DFT results

We ran r2SCAN meta-GGA on molybdenum triboride (space group R-3m, #166) (at the lattice parameters of CrB$_{3}$) and found that its ⟨d$_{NN}$⟩ is 1.755 Å and its mean distance between the molybdenum site and the 10 closest atoms is 2.203 Å.

We ran r2SCAN meta-GGA on LaB6 (space group Pm-3m) (on the lattice of CaB6) and found that its ⟨d$_{NN}$⟩ is 1.852 Å and its mean distance between the lanthanum site and the 24 closest atoms is 3.040 Å.

When Cd2HgZn2Se5 (space group R3m) (on the lattice of Mg2HgZn2Se5) is calculated with r2SCAN meta-GGA, the ⟨d$_{NN}$⟩ is 2.515 Å and the mean distance between the cadmium site and the 4 closest atoms is 2.594 Å.

When K2NiF4-type distrontium titanate (+1.5% shear, axes [110] and [001]) is calculated with HSE06 hybrid DFT, the ⟨d$_{NN}$⟩ is 2.106 Å, the shortest Ti–X distance (X in the first shell) is 1.942 Å and the d$_{max}$ from Ti to its first coordination shell is 1.976 Å.

When ScTiPbN (space group P-3m1) (on the lattice of ScTiSnN) is calculated with r2SCAN meta-GGA, the ⟨d$_{NN}$⟩ is 2.364 Å and the mean distance between the lead site and the 12 closest atoms is 3.130 Å.

We ran HSE06+D3 on orthorhombic mercury monoxide (under biaxial strain of -2.4% in the (010) plane, other dimensions fixed) and found that its ⟨d$_{NN}$⟩ is 2.030 Å, its shortest Hg–X distance (X in the first shell) is 2.030 Å and its d$_{max}$ from Hg to its first coordination shell is 2.033 Å.

We ran GGA-PBEsol on NpRh2Ge2 (space group I4/mmm) (+4.5% uniaxial strain along [001], other dimensions held) and found that its ⟨d$_{NN}$⟩ is 2.595 Å, its shortest Rh–X distance (X in the first shell) is 2.455 Å and its d$_{max}$ from Rh to its first coordination shell is 2.455 Å.

We ran r2SCAN meta-GGA on Mg4TiSnO8 (space group P-1) (-1.5% biaxial strain in the (001) plane, other dimensions held) and found that its ⟨d$_{NN}$⟩ is 1.936 Å, its shortest O–X distance (X in the first shell) is 1.925 Å and its d$_{max}$ from O to its first coordination shell is 2.218 Å.

When a 2D sheet of SnZrSe$_{4}$ (under an in-plane biaxial strain of +1%) is calculated with r2SCAN meta-GGA, the ⟨d$_{NN}$⟩ is 2.703 Å, the thickness between the outermost atoms is 3.115 Å, the shortest Zr–X distance (X in the first shell) is 2.700 Å and the d$_{max}$ from Zr to its first coordination shell is 2.760 Å.

When n = 2 Ruddlesden–Popper Hf$_{2}$Ba$_{3}$S$_{7}$ (+1.2% shear, axes [110] and [001]) is calculated with HSE06 hybrid DFT, the ⟨d$_{NN}$⟩ is 2.673 Å, the shortest Ba–X distance (X in the first shell) is 3.106 Å and the d$_{max}$ from Ba to its first coordination shell is 3.536 Å.

When KGeBi (space group P63mc) (on the lattice of RbGeBi) is calculated with r2SCAN meta-GGA, the ⟨d$_{NN}$⟩ is 3.070 Å and the mean distance between the potassium site and the 13 closest atoms is 3.984 Å.

We ran HSE06 hybrid DFT on orthorhombic perovskite VScO$_{3}$ (uniaxial ε_[010] = +1%, ε$_{⊥}$ = 0) and found that its ⟨d$_{NN}$⟩ is 1.988 Å, its shortest O–X distance (X in the first shell) is 1.945 Å and its d$_{max}$ from O to its first coordination shell is 2.397 Å.

When Al$_{5}$Pt$_{4}$Ta (space group P4/mmm, #123) (at the lattice parameters of TaNi$_{4}$Al$_{5}$) is calculated with r2SCAN meta-GGA, the ⟨d$_{NN}$⟩ is 2.524 Å and the mean distance between the platinum site and the 8 closest atoms is 2.516 Å.

When Tl$_{2}$NiNaF$_{6}$ (space group I4/mmm, #139) (at the lattice parameters of NaPdTl$_{2}$F$_{6}$) is calculated with r2SCAN meta-GGA, the ⟨d$_{NN}$⟩ is 2.156 Å and the mean distance between the nickel site and the 6 closest atoms is 1.903 Å.

We ran r2SCAN meta-GGA on AuRb$_{3}$Ge$_{4}$ (space group Pmmn, #59) (at the lattice parameters of Cs$_{3}$AuGe$_{4}$) and found that its ⟨d$_{NN}$⟩ is 2.952 Å and its mean distance between the rubidium site and the 12 closest atoms is 3.947 Å.

We ran r2SCAN meta-GGA on AlCo$_{2}$Si$_{2}$ (space group P-3m1, #164) (+2.25% shear, axes [1-100] and [11-20]) and found that its ⟨d$_{NN}$⟩ is 2.266 Å, its shortest Co–X distance (X in the first shell) is 2.246 Å and its d$_{max}$ from Co to its first coordination shell is 2.718 Å.